Formula & Space group & observed & Method & Remark & Net moment [μB per atom] \\
\hline
ordered CaZr0.5Ti0.5GeO5 & P-1 & - & DFT (r2SCAN) & - & 0.00 \\
Al1 Sb1 Te1 Zn1 & P3m1 & - & r2SCAN+rVV10 & - & 0.00 \\
β-PbO & - & - & r2SCAN+rVV10 & - & 0.00 \\
D019 Mn3Ga & P63/mmc & saturation moment per atom 0.015 μB (Ni3Sn type (D0_19), 0 K, from saturation magnetization) & DFT (r2SCAN) & - & 0.96 \\
MoSi2-type Ti2Pd & I4/mmm & - & DFT (r2SCAN) & - & 0.00 \\
Se3 Y2 & Fddd & - & r2SCAN+rVV10 & - & 0.00 \\
ilmenite FeTiO3 & R-3 & - & hybrid DFT (HSE06) & - & 0.00 \\
As4 S1 & Pmma & - & DFT (r2SCAN) & - & 0.00 \\
Mo2N & I41/amd & - & DFT (PBEsol) & - & 0.00 \\
Ni1 O3 Te1 & Pnma & - & HSEsol & - & 0.00 \\
Cd2 Mn1 Te3 & Imm2 & - & r2SCAN+rVV10 & - & 0.00 \\
V6GeSi & Pm-3 & - & DFT (r2SCAN) & the magnetic order is undecided & 0.17 \\
S5 Sn4 & C2/m & - & DFT (r2SCAN) & - & 0.00 \\
Ga2 Sr5 & C2/c & - & DFT (r2SCAN) & - & 0.00 \\
Ti6MnRu5 & Immm & - & DFT (r2SCAN) & - & 0.00 \\
Co1 Ga1 Zn1 & P4/nmm & - & DFT (r2SCAN) & - & 0.00 \\
Cs4 S4 Si1 & P42/nmc & - & DFT (r2SCAN) & - & 0.00 \\
HfTa5Mo6 & Immm & - & DFT (r2SCAN) & - & 0.00 \\
Fe6 Ga6 Nd1 & Immm & - & DFT (r2SCAN) & 4f moments left out & 1.03 \\
La2 Ni3 Sb4 & P-4m2 & - & DFT (r2SCAN) & - & 0.00 \\
thortveitite-type Mn2P2O7 & C2/m & - & r2SCAN+U & - & 0.00 \\
3R-LaCuO2 & - & - & r2SCAN+U & - & 0.00 \\
Ni3C & R-3c & - & DFT (r2SCAN) & - & 0.00 \\
Mg2 Mn3 O8 & C2/m & - & r2SCAN+U & - & 0.00 \\